Simulation summary

PBEsol run on hcp Ru Σ7 (0001) twist grain boundary containing Ta, one solute atom per 1.33 nm² (remark: the same calculation in r2SCAN missed its lab check) finished: minimum segregation energy over all sites, relative to a substitutional site in bulk Ru (negative if bound) = -0.35 eV
r2SCAN run on Zn at the coincidence interface of Ru(0001) with N-terminated TiN(111), substituting for Ru 0.8 Å from the interface plane, one solute atom per 1.01 nm², matched at 16:13 surface cells, rotated by 13.9°, TiN strained by 0.3% and 0.3% (remark: not checked against measurements; an idealized interface, with no sites tried inside the TiN) finished: impurity segregation energy with respect to the substitutional position in bulk Ru (negative = attractive) = -0.88 eV
r2SCAN run on Ag at the coincidence interface of Ru(0001) with β-Si3N4(0001), one solute atom per 1.58 nm², matched at 25:3 surface cells, rotated by 30°, Si3N4 strained by 2.6% and 2.6% (remark: not checked against measurements; an idealized interface, with no sites tried inside the Si3N4) finished: minimum segregation energy over all sites, relative to a substitutional site in bulk Ru (negative if bound) = -1.54 eV